Q: What does MS1 give for monoclinic La6AuGa (space group C2/m)?
A: The density of states within about 0.4 eV of the Fermi energy is 0.974 states/eV per atom.

Task: estimate the r2SCAN result for a neutral vacant lanthanum site (site 3 of 3) in monoclinic La5Ir2O12 (space group C2/m) (38-atom supercell).
Answer: density of states within about 0.4 eV of the Fermi energy 0.440 states/eV per atom

Q: What does WC give for hexagonal Ti2GeN (space group P63/mmc)?
A: The density of states within about 0.4 eV of the Fermi energy is 0.531 states/eV per atom.

Q: What does N12 give for a neutral vacant nitrogen site (site 4 of 4) in monoclinic Hf2Zr5C3N4 (space group Cm) (42-atom supercell)?
A: The density of states within about 0.4 eV of the Fermi energy is 0.233 states/eV per atom.

Task: estimate the HSE06 result for a neutral Mo vacancy (next to 1 V and 7 W) in VW5Mo6 (space group Immm) (24-atom cell).
Answer: density of states within about 0.4 eV of the Fermi energy 0.402 states/eV per atom

Q: What does PBEsol give for tetragonal TaAu5 (space group P4/mmm)?
A: The density of states within about 0.4 eV of the Fermi energy is 0.439 states/eV per atom.

Q: What does r2SCAN give for orthorhombic SrPd2SnAs (space group Fmm2)?
A: The density of states within about 0.4 eV of the Fermi energy is 0.440 states/eV per atom.

Q: What does r2SCAN+D3(BJ)-ATM give for a neutral vacant arsenic site (site 3 of 3) in monoclinic Y6PAs5 (space group C2/m) (36-atom supercell)?
A: The density of states within about 0.4 eV of the Fermi energy is 0.173 states/eV per atom.

Q: What does r2SCAN+SOC give for Pb substituting for Zr (site 1 of 3) in HfZr5N6 (space group P-6m2) (1 in 20)?
A: The density of states within about 0.4 eV of the Fermi energy is 0.260 states/eV per atom.

Q: What does rVV10 give for antimony incorporated on the selenium sublattice (site 2 of 4) in hexagonal Ta2WMoSe8 (space group P-6m2) (substituted fraction x = 1/32)?
A: The density of states within about 0.4 eV of the Fermi energy is 0.492 states/eV per atom.

Task: estimate the HSE03 result for chlorine incorporated on the carbon sublattice in trigonal Hf6CN (space group P-31c) (Cl doping level: 25%).
Answer: density of states within about 0.4 eV of the Fermi energy 0.473 states/eV per atom

Task: estimate the PBEsol result for Cl substituting for S in Ta2NbIn2S6 (space group C2) (1 in 18).
Answer: density of states within about 0.4 eV of the Fermi energy 0.215 states/eV per atom

Q: What does PBEsol give for CaPdRhGeP (space group C2)?
A: The density of states within about 0.4 eV of the Fermi energy is 0.576 states/eV per atom and the enthalpy of mixing ΔH_mix from the I4mm end members CaRh2GeP and CaPd2GeP is 36.44 meV/atom.

Task: estimate the HSE06 result for a neutral gallium-on-scandium antisite defect (14-fold site) in rhombohedral Sc4CoZnGa2 (space group R-3m) (32-atom supercell).
Answer: density of states within about 0.4 eV of the Fermi energy 0.361 states/eV per atom, near-EF spin polarization -1.92 %, M_tot per cell 2.822 μB and largest atomic spin magnetic moment 1.903 μB

Q: What does HSEsol give for molybdenum incorporated on the yttrium sublattice in tetragonal YB4 (yttrium tetraboride) (space group P4/mbm) (substituted fraction x = 1/8)?
A: The density of states within about 0.4 eV of the Fermi energy is 0.124 states/eV per atom.

Q: What does r2SCAN give for cubic Ba4MgCd3 (space group Im-3m)?
A: The density of states within about 0.4 eV of the Fermi energy is 0.848 states/eV per atom, the Hill shear modulus is 13.05 GPa, the modulus of elasticity (Hill average) is 32.29 GPa, the ω_max(Γ) of the simulation cell is 148.3 cm-1, the enthalpy of mixing ΔH_mix from the Pmma end members BaMg and BaCd is 6.323 meV/atom and the ν (Hill average) is 0.237.